Task: estimate the HSE06+SOC result for AuS₂Sb₂ in P2₁/m.
Answer: intrinsic Seebeck coefficient along the direction of highest electrical conductivity at 300 K -2 μV K⁻¹, intrinsic Seebeck coefficient along the direction of highest electrical conductivity at 600 K -3 μV K⁻¹, intrinsic Seebeck coefficient along the direction of highest electrical conductivity at 900 K -3 μV K⁻¹, 300 K undoped thermopower along the axis of second-highest σ 20 μV K⁻¹, 600 K undoped thermopower along the axis of second-highest σ 35 μV K⁻¹ and 900 K undoped thermopower along the axis of second-highest σ 46 μV K⁻¹